DFT results

At the vdW-DF-cx level, B1 C3 V2 W2 (space group Cm) (remark: doubtful: it includes the strain energy of another functional's geometry) shows a VWB2–VWC2 mixing energy (Amm2 endmembers as reference) of 333.2 meV per atom.
At the r2SCAN meta-GGA level, Al2 In1 P1 Sb2 (space group Imm2) shows an atomic volume of 28 Å^3/atom.
At the r2SCAN meta-GGA level, Na on the Mg site (Na(Mg)) (site 1 of 3) in Mg3 O4 Zn1 (space group Cm) (1/12 substitution) shows a substitution energy E_sub of 4.8 eV.
At the HSE06 hybrid DFT level, In4Al4S7I (space group P1) (middle pair) (remark: doubtful: it includes the strain energy of another functional's geometry) shows a pair interaction energy E_int (negative values indicate attraction) of 0.306 eV.
At the HSEsol level, a neutral Au vacancy (Vac(Au)) in Au1 Co2 V2 (space group P4/mbm) (simulation box of 30 atoms) shows a D(E) averaged from about 0.4 eV below to about 0.4 eV above E_F of 0.566 states/eV per atom.
At the optPBE-vdW level, a sheet of Cr2PdTe6 shows a WF of 5.2 eV.
According to HSE06 hybrid DFT, S on the O site (S(O)) (site 1 of 3) in double perovskite Sr2CaWO6 (space group P21/c) (1/24 substitution) has a lattice parameter a of 5.875 angstrom, a cell length b of 5.932 angstrom, a cell parameter along the c axis of 10.12 angstrom, an average distance from the impurity site to its closest neighbour of 2.408 angstrom and an atomic volume change ΔΩ/Ω_0 of 3.280 %.
At the HSE06 hybrid DFT level, I4 Li1 Mn1 Na1 (space group I-4) shows a magnetic moment per atom of 0.7 μB/atom.
According to r2SCAN meta-GGA, Mn3Fe6CoNi5 (space group Cm) (remark: doubtful) has an atomic volume of 12 Å^3/atom.
At the PET-OMat-S (machine-learned potential) level, a neutral Ti vacancy (V(Ti)) (site 4 of 4) in Nb1 Si8 Ti6 Zr1 (space group P2/m) (32-atom supercell, elemental reference states) shows an E_f of 2.1 eV.
At the PET-OMat-S+D3(BJ) (machine-learned potential) level, Ge on the In site (Ge(In)) (next to 2 P and 2 Te) in Ag1 In3 P2 Te2 (space group P-4m2) (1/12 substitution) shows a substitution energy E_sub of 1.0 eV.
According to HSE06 hybrid DFT, Rb on the Ba site (Rb(Ba)) in Ba3 Ni1 O4 (space group R-3c) (1/12 substitution) (remark: doubtful) has a theoretical maximum gap around the Fermi energy of 1.887 eV.
At the PBEsol+DMFT level, As on the Sn site (As(Sn)) in Mn3 Sn1 (space group P63/mmc) (1/6 substitution) shows a largest persistent d-electron local moment in the paramagnet of 2.006 μB and a largest instantaneous d-electron local moment of 2.679 μB.
Experiment gives Hf (Im-3m) a = 3.61 Å (β, bcc) and a density of 12.61 g/cm³ (bcc, 2273 K). At the r2SCAN meta-GGA level, bcc Hf shows a lattice parameter a of 3.538 angstrom, a crystal density of 13.39 g/cm^3, an average nearest-neighbor distance of 3.064 angstrom and a mean nearest-neighbour (NN) distance of hafnium for a coordination number of 8 of 3.064 angstrom.
At the HSE06 hybrid DFT level, Ba2 H6 Mg1 (space group P-3m1) shows an atomic volume of 14 Å^3/atom.
According to optPBE-vdW, a sheet of HfTeSe4 has an EA of 4.8 eV.
At the DFT (PBEsol) level, a neutral Ba vacancy (V(Ba)) (8-fold site) in Au2 Ba5 Ga1 (space group I4/mcm) (32-atom supercell, elemental reference states) shows an E_f of 1.1 eV.
According to HSE06 hybrid DFT, the Co3 Fe4 (10-11) surface (space group R-3m) (10.1 Å slab) (remark: doubtful: it includes the strain energy of another functional's geometry) has a surface energy of 2.7 J m-2.
At the HISS+SOC level, the fergusonite LuNbO4 (010) surface (space group C2/c) (16.2 Å slab) shows a theoretical energy gap of 5.8 eV.
According to r2SCAN meta-GGA, the (010) surface of BiSb3Se6 (space group P21/m) (8.0 Å film) has an EA of 4.2 eV.
Experiment gives YC2 (I4/mmm) a formation enthalpy of -113 kJ/mol (tetragonal, 298 K). At the r2SCAN meta-GGA level, tetragonal YC2 shows a heat of formation of -0.4 eV atom⁻¹.
According to r2SCAN meta-GGA, the Cr1 In1 O2 (11-20) surface (space group R-3m) (9.0 Å slab) (remark: doubtful: the gap is so narrow that the bands may be crossed or inverted) has a theoretical energy gap of 0.1 eV.
According to optB88-vdW, P on the Se site (P(Se)) (site 2 of 4) in Cd5 Se4 Te2 Zn1 (space group P3m1) (1/16 substitution) has a theoretical maximum gap around the Fermi energy of 0.367 eV and a theoretical energy gap between occupied and unoccupied states of 0.000 eV.
According to r2SCAN+rVV10, a neutral Zr vacancy (V(Zr)) (site 2 of 2) in Al2 N8 Zn3 Zr3 (space group Cm) (32-atom supercell, elemental reference states) has an E_f of 9.9 eV.
At the WC level, the (110) surface of PtHg (space group P4/mmm) (12.6 Å film) (remark: doubtful: it includes the strain energy of another functional's geometry) shows a surface energy of 1.7 J m-2.
At the vdW-DF-C09 level, the Au2 La1 Ni1 (001) surface (space group Cmcm) (7.5 Å slab) shows a D(E) averaged from about 0.2 eV below to about 0.2 eV above E_F of 0.625 states/eV per atom.
According to MEAM (force field), the Cu4 Pd5 (101) surface (space group I4/mmm) (13.4 Å slab) has a surface energy of 1.5 J m-2.
According to r2SCAN meta-GGA, Ag1 Rh2 Se4 (space group I41/amd) has a D(E) averaged from about 0.4 eV below to about 0.4 eV above E_F of 0.499 states/eV per atom.
According to rSCAN, As2 Be1 Si1 (space group Pmn21) has an atomic volume of 19 Å^3/atom.
According to DFT-LDA, Bi4 Ge1 Sn1 Te8 (space group P2/m) has an electron effective mass of 0.12 m₀.
At the HSE06 hybrid DFT level, the Ag1 Se2 Y1 (001) surface (space group P212121) (6.8 Å slab) shows an average nearest-neighbor distance of 2.567 angstrom, a slab thickness between the outermost nuclei of 6.446 angstrom and a minimum interatomic distance of 2.484 angstrom.
At the HSE06 hybrid DFT level, a neutral Cu interstitial in Au2SnSb2 (space group R-3m) (35-atom cell) shows a D(E) averaged from about 0.4 eV below to about 0.4 eV above E_F of 0.412 states/eV per atom.